Ba2CuAg3Sb4 [P-4m2] was studied in r²SCAN+rVV10, where its permittivity at 633 nm (ε1) equals 11 and its permittivity at 633 nm (ε2) equals 9.8.
AuSnSb$_2$ [Cmmm, orthorhombic] was studied in r²SCAN+rVV10, where its interband ε2 (0.5 eV) equals 150, its interband ε2 (0.75 eV) equals 78, its interband ε2 (1 eV) equals 73, its interband ε2 (1.25 eV) equals 46, its interband ε2 (1.5 eV) equals 30 and its interband ε2 (2 eV) equals 15.
CsK$_2$SbS$_4$ [I-42m, tetragonal] was studied in r²SCAN+rVV10 shifted to the HSE06 gap, where its refractive index at 589 nm (across c) equals 1.97 and its refractive index at 589 nm (along c) equals 1.94.
Within r²SCAN+rVV10, PaOBr [C2/m] is found to have an electron mass (along a) of 1.7 m_e and an electron mass (along b) of 4.1 m_e.
CeNiNpO₆ [No. 163] was studied in r²SCAN+U, where its mean Bader charge (Ce) equals 2.50 e, its mean Bader charge (Ni) equals 1.35 e, its mean Bader charge (Np) equals 2.82 e and its mean Bader charge (O) equals -1.11 e.
Within r²SCAN+rVV10, KHC4O4F2 [Pbcm] is found to have a formation energy of -1.24 eV per atom.
Within DFT-r2SCAN, Eu$_2$Mg(BO$_3$)$_2$ [C2/m, monoclinic] is found to have an energy above hull of 0.0 meV/atom, a cohesive energy of 6.23 eV/atom and a density of 5.98 g/cm³.
SeO$_2$ [P4$_1$2$_1$2, tetragonal] was studied in DFT-r2SCAN, where its mean Bader charge (Se) equals 2.11 e and its mean Bader charge (O) equals -1.05 e.
W$_2$Ru$_5$SiB$_2$ [P4/mbm, tetragonal] was studied in DFT-r2SCAN, where its quadrupole coupling size (B) equals 0.204 MHz and its highest NQR line (B) equals 0.102 MHz.
Within DFT-r2SCAN, Li$_6$CdTl$_5$ [Immm, orthorhombic] is found to have a formation energy of -0.25 eV per atom.
Ca$_2$NiPt$_3$As$_4$ [P-4m2, tetragonal] was studied in DFT-r2SCAN, where its interband ε2 (3 eV) equals 8.8 and its interband ε2 (5 eV) equals 7.1.
Within DFT-r2SCAN, ZnP$_3$O$_9$ [Cc, monoclinic] is found to have a magnetic moment of 0.08 μB per atom.